DFT results

Q: What does GGA-PBEsol give for MoWPt4Ni3 [Cm]?
A: The atomic volume is 13.5 Å³/atom.

Q: What does LAK give for V_Y (q = 0) in Mg3Y [Pm-3m] (supercell of 32 atoms, under yttrium-rich conditions) (remark: doubtful: it includes the strain energy of another functional's geometry)?
A: The ΔEf is 2.12 eV.